- an O vacancy with added N near the interface of amorphous Al2O3 on amorphous InGaZnO4, 1.5 Å into the amorphous InGaZnO4 from interface 1: HSE06 (remark: one site in one model; the glass itself may hold the carrier; includes a wider rearrangement of the stack; this method missed its lab check) transition level above valence band of amorphous InGaZnO4 (+1/-1) 1.99 eV
- complex of one oxygen vacancy and 2 hydrogen atoms near the a-SiO2/a-InGaZnO4 interface, d_int = 0.7 Å (in a-InGaZnO4, from interface #2): TASK (remark: one site in one model; the passivant doesn't stay bonded at the defect; includes a wider rearrangement of the stack; an unsure charge correction; its depth differs with its charge; the same calculation in HSE06 missed its lab check) transition level above valence band of amorphous InGaZnO4 (+4/+2) 1.88 eV